First-principles data

InGaZnO4 in a low-density amorphous state at 5.53 g/cm³, O atom (bonded to 1 Ga and 2 Zn at 1.83 to 1.91 Å), defect-free, quenched sample 3 | r²SCAN (remark: such values missed their lab check; a learned potential made the glass) | electric quadrupole coupling constant C_Q of the O-17 nucleus 4.63 MHz | electric-field-gradient (EFG) asymmetry η 0.72